Calculations on In3Ag2PdY3 (P-62m) with r2SCAN yield a plasma energy of 3.73 eV, a Fermi-surface rms average of v_F of 4.97 ×10⁵ m/s, a product of electrical resistivity ρ and carrier mean free path λ of 18.5 ×10⁻¹⁶ Ω m², a ħω_p,min of 2.75 eV, a ħω_p (max) of 5.14 eV and a resistivity × MFP along the best axis of 9.49 ×10⁻¹⁶ Ω m².

With r²SCAN+rVV10, we obtain for CdAcKSe3 (P21/m) an electric field gradient V_zz at K of 1.30 ×10²¹ V/m², a K quadrupolar asymmetry parameter η_Q of 0.01, a K quadrupolar coupling constant C_Q (absolute value) of 1.89 MHz, a highest zero-field quadrupole resonance frequency of the K nuclei of 0.944 MHz, an electric field gradient V_zz at Cd of -4.48 ×10²¹ V/m² and a Cd quadrupolar asymmetry parameter η_Q of 0.65.